{"compound": "ordered Hf0.5Zr0.5As0.5P0.5", "space_group": "P-6m2", "system": "neutral hafnium vacancy (VHf), supercell of 32 atoms", "method": "optB88-vdW", "density of states within about 0.4 eV of the Fermi level [states/eV per atom]": 0.374}
{"compound": "BaMgIn3", "space_group": "I4mm", "method": "HSE", "density of states within about 0.4 eV of the Fermi level [states/eV per atom]": 0.284}
{"compound": "La2PdCu3As4", "space_group": "C222", "system": "substitutional gold on the copper site (AuCu) (4-fold site), 1 out of 9", "method": "r²SCAN", "density of states within about 0.4 eV of the Fermi level [states/eV per atom]": 0.312}
{"compound": "CaRu4Sn6", "space_group": "I-42m", "system": "substitutional gallium on the tin site (GaSn) (site 1 of 2), 1 out of 18", "method": "r²SCAN", "density of states within about 0.4 eV of the Fermi level [states/eV per atom]": 0.712}